{"formula": "Sc₆Mg₂N", "sg": "Fm3̄m", "xc": "r2SCAN meta-GGA", "bulk modulus [GPa]": 65}
{"formula": "Ca₂Pd₄Ga₃Al", "sg": "P4̄m2", "xc": "r2SCAN meta-GGA", "bulk modulus [GPa]": 96}
{"formula": "CaPd₄Sb₂", "sg": "P4₂/mnm", "xc": "r2SCAN meta-GGA", "bulk modulus [GPa]": 111}
{"formula": "Pd7Zn", "sg": "Fm-3m", "xc": "r2SCAN meta-GGA", "bulk modulus [GPa]": 179}
{"formula": "CuV6O15", "sg": "P1", "xc": "r2SCAN+U", "bulk modulus [GPa]": 62}
{"formula": "Fe₂O(SO₄)₂·7H₂O", "sg": "P1̄", "xc": "r2SCAN+U+rVV10", "bulk modulus [GPa]": 26}
{"formula": "LaAg₅S₄", "sg": "C2/m", "xc": "r2SCAN meta-GGA", "bulk modulus [GPa]": 58}
{"formula": "La₂Ge₂Bi", "sg": "Cmmm", "xc": "r2SCAN+rVV10", "bulk modulus [GPa]": 64}
{"formula": "HfMnRuRh", "sg": "F4̄3m", "xc": "r2SCAN meta-GGA", "bulk modulus [GPa]": 191}
{"formula": "TiNiGe", "sg": "Pnma", "xc": "r2SCAN meta-GGA", "bulk modulus [GPa]": 172}
{"formula": "NiPdAs", "sg": "P6̄2m", "xc": "r2SCAN meta-GGA", "bulk modulus [GPa]": 166}
{"formula": "Na₁₆Ba₆N", "sg": "Im3̄m", "xc": "r2SCAN meta-GGA", "bulk modulus [GPa]": 9}
{"formula": "La₃IrGa", "sg": "P1̄", "xc": "r2SCAN meta-GGA", "bulk modulus [GPa]": 43}
{"formula": "SrYPt2", "sg": "Pmn21", "xc": "r2SCAN meta-GGA", "bulk modulus [GPa]": 79}
{"formula": "Sr7Au5", "sg": "C2/m", "xc": "r2SCAN meta-GGA", "bulk modulus [GPa]": 30}
{"formula": "La₄YMg₃", "sg": "P4/mmm", "xc": "r2SCAN meta-GGA", "bulk modulus [GPa]": 33}
{"formula": "ZnSb2", "sg": "P21/c", "xc": "r2SCAN+rVV10", "bulk modulus [GPa]": 47}
{"formula": "Dy3Co2Ge4", "sg": "C2/m", "xc": "r2SCAN meta-GGA", "bulk modulus [GPa]": 100}
{"formula": "Hf₂VPd", "sg": "P4/mmm", "xc": "r2SCAN meta-GGA", "bulk modulus [GPa]": 138}
{"formula": "Y3ZrSb4", "sg": "Cmmm", "xc": "r2SCAN+rVV10", "bulk modulus [GPa]": 74}
{"formula": "SrAu₃In₃", "sg": "Pmmn", "xc": "r2SCAN meta-GGA", "bulk modulus [GPa]": 72}
{"formula": "Pd₂AuIn₄", "sg": "R3̄m", "xc": "r2SCAN meta-GGA", "bulk modulus [GPa]": 89}
{"formula": "MgZn₂F₆", "sg": "P3̄1m", "xc": "r2SCAN meta-GGA", "bulk modulus [GPa]": 106}
{"formula": "Ti₃IrO", "sg": "Cmcm", "xc": "r2SCAN meta-GGA", "bulk modulus [GPa]": 207}
{"formula": "Rb₂AgTaS₄", "sg": "Fddd", "xc": "r2SCAN+rVV10", "bulk modulus [GPa]": 20}
{"formula": "MgNi₂", "sg": "Fd3̄m", "xc": "r2SCAN meta-GGA", "bulk modulus [GPa]": 139}
{"formula": "NH4NaLi2(SO4)2", "sg": "C2", "xc": "r2SCAN meta-GGA", "bulk modulus [GPa]": 35}
{"formula": "CaPt₄In₆", "sg": "P6̄m2", "xc": "r2SCAN meta-GGA", "bulk modulus [GPa]": 112}
{"formula": "Co₅FeS₈", "sg": "F4̄3m", "xc": "r2SCAN meta-GGA", "bulk modulus [GPa]": 106}
{"formula": "Rb₃V₂Br₉", "sg": "P6₃/mmc", "xc": "r2SCAN+U+rVV10", "bulk modulus [GPa]": 17}
{"formula": "Y3Mg3AuAl2", "sg": "P-62m", "xc": "r2SCAN meta-GGA", "bulk modulus [GPa]": 66}
{"formula": "ZrTa₂Se₆", "sg": "C2/m", "xc": "r2SCAN+rVV10", "bulk modulus [GPa]": 41}